Simulation summary

[HSE06] cubic yttria, Sb dopant on an Y site (SbY), Y site, CN = 6 (O), d_avg = 2.28 Å, M = 0 μB (q = 0), 1 μB (q = -1), metastable at q = 0 (remark: one charge is never the lowest (negative U); the host also self-traps holes; such energies were too low in their lab check): E_em for hole capture at q = -1 (vertical, if radiative) = 2.70 eV
[RPBE on rescaled rev-vdW-DF2 geometries] Ir occupying a single Si vacancy 3.1 Å below the δ-Ni₂Si(100) surface with Ni termination, axes chosen so that b < a < c (remark: the same calculation in rev-vdW-DF2 missed its lab check on pure metals; a whole plane shifted sideways, so it may depend on the slab's size): impurity segregation energy, E(this site) − E(same site type 3.5 Å deep) = -0.19 eV
[r2SCAN] interstitial C at the Σ27 35.4° asymmetric GB (1 4̄ 1)/(1̄1 4̄ 5) in fcc Ir, site no. 2 of 148 in order of increasing energy from a machine-learning potential, 1.06 solutes per nm²: minimum C-Ir distance = 1.95 angstrom, Bader charge on the carbon solute = -0.51 e, Voronoi atomic volume at the carbon solute = 11.6 Å^3
[HSE06] monoclinic zirconium dioxide [P2₁/c, no. 14], Ca–C complex (CaZr–CO), charge -1, spin 1/2, on the O site with 3 Zr at a mean 2.09 Å, about C1 symmetry, nucleus: Zr with 6 O at 2.05 to 2.31 Å and 1 C at 2.25 Å, 2.25 Å from the atom with the most spin (remark: the isotropic part is numerically unsure by about 3 MHz; the isotropic part lacks core polarization): isotropic component of the ⁹¹Zr hyperfine tensor = 11.2 MHz